Calculated properties

Within r2SCAN+SOC, the (11-20) surface of Au2SnSb (R-3m) (8.1 Å film) (remark: doubtful: it includes the strain energy of another functional's geometry) is found to have a surface energy γ of 0.66 J m⁻². Within SevenNet-l3i5 (machine-learned potential), Co5 Rh2 (R-3m) is found to have a minimum optical phonon frequency ω_min at the Γ point (imaginary modes negative) of 58.62 cm⁻¹. Within optB88-vdW, the (11-20) As2 Ir1 La1 surface (R-3m) (8.1 Å film) (remark: doubtful: it includes the strain energy of another functional's geometry) is found to have a surface energy γ of 1.22 J m⁻². Ge4 Si5 Sn3 (Pm) was studied in DFT (r2SCAN), where its density of states within about 0.4 eV of the Fermi energy equals 0.040 states/eV per atom. Within r2SCAN+D3(BJ), the (110) surface of Zr4CN3 (P4/mmm) (4.6 Å film) is found to have a surface energy γ of 2.00 J m⁻². Within hybrid DFT (HSE06), a neutral missing Ca atom (site 2 of 2) in Ca3 Ga4 Pt4 (I-42m) (33-atom cell, from the pure elements) (remark: doubtful: it includes the strain energy of another functional's geometry) is found to have a formation energy E_f of 2.47 eV. Mo1 N2 Nb1 (P6_3/mmc) was studied in PET-MAD-S 1.6 (machine-learned potential), where its K0 equals 270 GPa. A neutral missing As atom (next to 4 In) in As3 Ga5 In3 P5 (Pmm2) (32-atom cell) was studied in r2SCAN+D3(BJ), where its calculated width of the largest electronic gap close to EF equals 0.267 eV and its calculated energy of the lowest unoccupied state relative to the highest occupied state equals 0.000 eV. Ge3 Nb4 W1 (I4/mcm) was studied in DFT-PBEsol, where its minimum optical phonon frequency ω_min at the Γ point (imaginary modes negative) equals 89.21 cm⁻¹. Within DFT (r2SCAN), a Sb atom occupying a Si lattice site (site 4 of 4) in Ni3 Ru1 Si4 Ti4 (Pm) (1 in 8) is found to have a density of states within about 0.4 eV of the Fermi energy of 0.621 states/eV per atom. Within BEEF-vdW, neutral antisite P on the Al sublattice in Al1 In3 N2 P2 (Pmm2) (32-atom cell, from the pure elements) (remark: doubtful: it includes the strain energy of another functional's geometry) is found to have a formation energy E_f of 1.62 eV. Within PET-MAD-S 1.6 (machine-learned potential), the (0 1 0) Ag2 S1 Se2 Sn1 surface (Cmc2_1) (3.6 Å film) is found to have a surface energy γ of 0.26 J m⁻². Within DFT (r2SCAN), Co1 Cu1 Pt1 Ti1 (Pmmm) is found to have a density of states within about 0.4 eV of the Fermi energy of 0.391 states/eV per atom. the (11-20) Cu3 P2 Y1 surface (P-3m1) (7.9 Å film) was studied in r2SCAN+rVV10, where its surface energy γ equals 1.23 J m⁻². the (0001) Pd2 Sc2 Sn1 surface (R-3m) (9.8 Å film) was studied in rMS-RPBEl (remark: doubtful: it includes the strain energy of another functional's geometry), where its surface energy γ equals 1.26 J m⁻². A Br atom occupying a B lattice site in CrB-type nickel monoboride (1 in 12) was studied in hybrid DFT (HSE06), where its substitutional energy equals 6.89 eV.